Calculated properties

Crystal, System, Functional, Remark, Result
YF3(010) with one added YF3 unit, "reaction Y* + F* + Al(CH3)3(g) → Y(CH3)* + AlF(CH3)2(g) at the added Y atom (originally bonded to 6 F), surface unit cell of 1.66 nm²", r2SCAN+rVV10, not checked against measurements, reaction energy of the ligand's uptake 0.63 eV
Σ51 (117)[1-10] symmetric tilt grain boundary in fcc Cu, "stretched perpendicular to the GB plane at 0 K, in-plane lattice parameters fixed, bicrystal of 48 sites, 2.5 Å minimum width, GBs 12 Å apart, energy cutoff of 450 eV, strain measured from the undoped bicrystal length, tension taken as positive", r2SCAN meta-GGA, -, normal stress at 16.5% strain 17.3 GPa; normal stress at 17.25% strain 17.5 GPa